HSE06 predicts that InGa₃Sb₃As in Pmm2, #25 has a ΔH_f of -0.26 eV/atom. MS-B86bl predicts that ZrTi₃N₄O₂ in Cm, #8 (remark: doubtful: it includes the strain energy of another functional's geometry) has a ΔH_f of -1.85 eV/atom.